r²SCAN+rVV10 gives vacancy-compensated Zn-doped Hf₀.₅Zr₀.₅O₂ in the antipolar Pbca structure, 3.12% Zn on cation sites, 1.56% V_O on O sites (lattice-matched to the polar phase's (111) plane under +2% biaxial strain, own minimum-energy orientation, cation disorder from a single Zr₁₆Hf₁₅ZnO₆₃ SQS) an effective coordination number of O of 3.4 and a mean bond length of O of 2.152 Å.
r²SCAN+rVV10 predicts that antipolar orthorhombic (Pbca) ZrO2 with Al on 6.25% of the cation sites and H on 3.12% of the anion sites (stress-free, one quasi-random Zr30Al2O62H2 cell) has an effective coordination number of O of 3.4 and a mean bond length of O of 2.128 Å.
r²SCAN+rVV10 predicts that vacancy-compensated Mg-doped Hf₀.₅Zr₀.₅O₂ in the antipolar Pbca structure, 6.25% Mg on cation sites, 3.12% V_O on O sites (lattice-matched to the polar phase's (001) plane under -2% biaxial strain, own minimum-energy orientation, cation disorder from a single Hf₁₅Zr₁₅Mg₂O₆₂ SQS) has an effective coordination number of O of 3.4 and a mean bond length of O of 2.130 Å.
r²SCAN+rVV10 predicts that germanium-doped zinc blende Zn₀.₆₇Mg₀.₃₃O, 4.17% of cation sites, with vacancy compensation on 4.17% of cation sites (zero external stress, random alloy modelled by one Zn₂₈Mg₁₆Ge₂O₄₈ SQS) has an effective coordination number of O of 3.7 and a mean bond length of O of 1.945 Å.
r²SCAN+rVV10 predicts that vacancy-compensated Sr-doped Hf₀.₅Zr₀.₅O₂ in the antipolar Pbca structure, 6.25% Sr on cation sites, 3.12% V_O on O sites (lattice-matched to the polar phase's (111) plane under +2% biaxial strain, own minimum-energy orientation, cation disorder from a single Hf₁₅Zr₁₅Sr₂O₆₂ SQS) has an effective coordination number of O of 3.3 and a mean bond length of O of 2.145 Å.